Mg4IrPtSi2 (P-6m2) was studied in DFT (LDA) (remark: doubtful: it includes the strain energy of another functional's geometry), where its ΔE_f equals -0.63 eV atom⁻¹.
LaRhNiP₂ (P4/nmm, no. 129) was studied in r2SCAN+rVV10, where its ΔE_f equals -1.17 eV atom⁻¹.
Experiment gives HgSe (α, F-43m) a formation enthalpy of -57 kJ/mol (298.15 K, third-law evaluation, uncertainty 20, torsion-effusion vapour pressure). mercury selenide (HgSe) (Pmn2₁, no. 31) was studied in DFT (r2SCAN), where its ΔE_f equals -0.18 eV atom⁻¹.
Within hybrid DFT (HSE06), Mg₂ZrRh (I4/mmm, no. 139) (remark: doubtful: it includes the strain energy of another functional's geometry) is found to have a ΔE_f of -0.45 eV atom⁻¹.
Within hybrid DFT (HSE06), Y₃Sc₂InN₆ (C2/m, no. 12) (remark: doubtful: it includes the strain energy of another functional's geometry) is found to have a ΔE_f of -1.51 eV atom⁻¹.
Within PET-MAD-S 1.6+D3(BJ) (machine-learned potential), SbAt3 (R-3) is found to have a ΔE_f of -0.40 eV atom⁻¹.
Within vdW-DF3-opt1, AsPTe₃ (C2/m, no. 12) is found to have a ΔE_f of 0.07 eV atom⁻¹.
Within DFT (r2SCAN), PtTa2Se6 (C2/m) (remark: doubtful: it includes the strain energy of another functional's geometry) is found to have a ΔE_f of -0.78 eV atom⁻¹.
Within hybrid DFT (HSE06), HfAu₂Zn (Fm-3m, no. 225) (remark: doubtful: it includes the strain energy of another functional's geometry) is found to have a ΔE_f of -0.46 eV atom⁻¹.
RbCdBiBr₆ (P312, no. 149) was studied in DFT (LDA) (remark: doubtful: it relaxed to a cell whose proportions differ from the given one's by over 8%), where its ΔE_f equals -1.27 eV atom⁻¹.
LaGa₄Al (Cmcm, no. 63) was studied in hybrid DFT (HSE06) (remark: doubtful: it includes the strain energy of another functional's geometry), where its ΔE_f equals -0.37 eV atom⁻¹.
AuAg₂In (I-4m2, no. 119) was studied in DFT (r2SCAN), where its ΔE_f equals -0.12 eV atom⁻¹.
VIr₂ (I4₁/amd, no. 141) was studied in optB88-vdW (remark: doubtful: it includes the strain energy of another functional's geometry), where its ΔE_f equals -0.49 eV atom⁻¹.
GeSeTe (C2/m, no. 12) was studied in rVV10, where its ΔE_f equals -0.08 eV atom⁻¹.
Within DFT-PBEsol, Ta₄GaTe₂Se₂S₄ (Imm2, no. 44) is found to have a ΔE_f of -0.83 eV atom⁻¹.
Within MACE-MPA-0 (machine-learned potential), Sc₄GaGeC₂ (P-6m2, no. 187) is found to have a ΔE_f of -0.62 eV atom⁻¹.
Within PET-MAD-S 1.6 (machine-learned potential), Mg4Rh2Ag3 (P-3m1) is found to have a ΔE_f of -0.31 eV atom⁻¹.
Within r2SCAN+D4, In2AlPSb2 (I-4m2) is found to have a ΔE_f of -0.25 eV atom⁻¹.
Within r2SCAN-L, ordered Sn₀.₅Si₀.₅O₂ (P6₃, no. 173) is found to have a ΔE_f of -2.08 eV atom⁻¹.
Within DFT-PBEsol, Pd₃TeSe₃ (Cm, no. 8) is found to have a ΔE_f of -0.32 eV atom⁻¹.
Ga3AlAs2Sb2 (Cm) was studied in r2SCAN+SOC (remark: doubtful: it includes the strain energy of another functional's geometry), where its ΔE_f equals -0.32 eV atom⁻¹.
TiMn₂Ga₅ (I4/mmm, no. 139) was studied in DFT-PBEsol, where its ΔE_f equals -0.30 eV atom⁻¹.
Pd₆AuIn₈ (R-3, no. 148) was studied in r2SCAN+SOC (remark: doubtful: it includes the strain energy of another functional's geometry), where its ΔE_f equals -0.51 eV atom⁻¹.
Within DFT-PBEsol, Ca₄Fe₄P₄CN₃ (I4mm, no. 107) is found to have a ΔE_f of -0.91 eV atom⁻¹.
Within DFT (r2SCAN), V2CS2 (P-3m1) (remark: doubtful: it includes the strain energy of another functional's geometry) is found to have a ΔE_f of -0.89 eV atom⁻¹.
MnRuBi₃P (Pm, no. 6) was studied in vdW-DF-cx (remark: not the ground state; doubtful: it includes the strain energy of another functional's geometry), where its ΔE_f equals 0.18 eV atom⁻¹.
Au3Cu3Ga (P63/m) was studied in DFT (r2SCAN), where its ΔE_f equals -0.07 eV atom⁻¹.
ordered ZrIBr₀.₂₅Cl₀.₇₅ (P1, no. 1) was studied in r2SCAN+D3(BJ), where its ΔE_f equals -1.57 eV atom⁻¹.
A two-dimensional structure of Sn₃Se₂S₄ (P-1, no. 2) (1 layer) was studied in SCAN (remark: doubtful: it includes the strain energy of another functional's geometry), where its ΔE_f equals -0.41 eV atom⁻¹.
Bi₃AsSe₃O₄ (Amm2, no. 38) was studied in SCAN+rVV10 (remark: doubtful: it includes the strain energy of another functional's geometry), where its ΔE_f equals -0.76 eV atom⁻¹.
ordered Cu₂Zn₀.₅Hg₀.₅SnSe₂Te₂ (Amm2, no. 38) was studied in DFT (r2SCAN), where its ΔE_f equals -0.30 eV atom⁻¹.
Hf2ZrN (Cmmm) was studied in r2SCAN+SOC, where its ΔE_f equals -1.05 eV atom⁻¹.